Formula	Symmetry	Case	Theory	Remark	Energy of the lowest plasmon for the best-conducting or the mean polarisation [eV]
Li4In11Sb	I4/mmm	-	r2SCAN+rVV10, for the best-conducting or the mean polarisation	-	11.83
hexagonal Ir₂Si₃	P6₃/mmc, no. 194	wavelength: 633, thickness: 10	r2SCAN, for the best-conducting or the mean polarisation	above a zero of ε1 at 2.05 eV that is too damped to count	22.16